DFT results

Formula, Case, Functional, Remark, Substitution energy [eV]
Ruddlesden-Popper K3Ni2F7, "point defect Sr_{K} (9-fold site), 1 in 6", r2SCAN, not the ground state, -0.97